Calculated properties

pristine Ru(0001), MoO2Cl2 adsorbed on a full inhibitor layer of butylphosphonic acid (bound by BuPO3H2 → PC4H10O3* + ½ H2; 5.7 per nm²), 1.57 nm² surface unit cell, gas-phase pressure of 10 Pa by transition-state theory on r2SCAN+rVV10 (remark: not checked against measurements; the adsorbed precursor is ionized, so this holds only at about one per cell; the reference layer relaxed to a lower form; with estimated vibrations) → log₁₀ of the equilibrium fractional surface coverage of the undissociated molecule at 400 °C, reactions excluded -6.3
pristine Cu(111), (diisopropylamino)silane adsorbed on a full inhibitor layer of aniline (bound by aniline → C6H6N* + ½ H2; 5.4 per nm²), 1.48 nm² surface unit cell, gas-phase pressure of 10 Pa by transition-state theory on optB88-vdW//r2SCAN+rVV10 (remark: not checked against measurements; with estimated vibrations) → log₁₀ of the equilibrium fractional surface coverage of the undissociated molecule at 250 °C, reactions excluded -8.8
amorphous Al2O3 with 7.2 OH per nm², bis(cyclopentadienyl)dihydridomolybdenum adsorbed, 1.11 nm² cell, gas at 10 Pa by transition-state theory on r2SCAN+rVV10 (remark: not checked against measurements; one patch of a glass that a learned potential made; the slab has a lower form) → log₁₀ of the equilibrium fractional surface coverage of the undissociated molecule at 250 °C, reactions excluded -3.5
amorphous SiO2 with 4.1 OH/nm², MoCl5 adsorbed on a full inhibitor layer of butanoic acid (bound by nPrCOOH + OH* → C4H7O2* + H2O; 3.4 per nm²), less one molecule per cell,, 1.45 nm² surface unit cell, gas-phase pressure of 10 Pa by transition-state theory on HSE06-D3(BJ)//r2SCAN+rVV10 (remark: not checked against measurements; one patch of a glass that a learned potential made; the slab has a lower form; with estimated vibrations) → log₁₀ of the equilibrium fractional surface coverage of the undissociated molecule at 400 °C, reactions excluded -5.1
bare TiN(100), HfCl4 adsorbed on a full inhibitor layer of bis(dimethylamino)dimethylsilane (bound by SiMe2(NMe2)2 → SiC4H12N* + C2H6N*; 1.1 per nm²), 1.78 nm² cell, gas at 10 Pa by transition-state theory on rev-vdW-DF2//r2SCAN+rVV10 (remark: not checked against measurements; its electronic state is in doubt; with estimated vibrations) → log₁₀ of the equilibrium fractional surface coverage of the undissociated molecule at 250 °C, reactions excluded 0.0
amorphous Ta2O5 with 4.7 OH/nm², MoO2Cl2 adsorbed on a full inhibitor layer of butylphosphonic acid (bound by BuPO3H2 + OH* → PC4H10O3* + H2O; 4.7 per nm²), 1.27 nm² surface unit cell, gas-phase pressure of 10 Pa by transition-state theory on rev-vdW-DF2//r2SCAN+rVV10 (remark: not checked against measurements; one patch of a glass that a learned potential made; the slab has a lower form; with estimated vibrations) → log₁₀ of the equilibrium fractional surface coverage of the undissociated molecule at 400 °C, reactions excluded -10.3
bare W(110), bis(ethylcyclopentadienyl)ruthenium adsorbed on a full inhibitor layer of pyridine (bound by pyridine → C5H4N* + ½ H2; 4.7 per nm²), 1.48 nm² cell, gas at 10 Pa by transition-state theory on r2SCAN+rVV10 (remark: not checked against measurements; with estimated vibrations) → log₁₀ of the equilibrium fractional surface coverage of the undissociated molecule at 250 °C, reactions excluded -7.8
pristine Co(0001), bis(ethylcyclopentadienyl)ruthenium adsorbed, 0.84 nm² surface unit cell, gas-phase pressure of 10 Pa by transition-state theory on optB88-vdW//r2SCAN+rVV10 (remark: not checked against measurements; a lower, reacted state exists; crowded by its periodic images) → log₁₀ of the equilibrium fractional surface coverage of the undissociated molecule at 250 °C, reactions excluded -2.7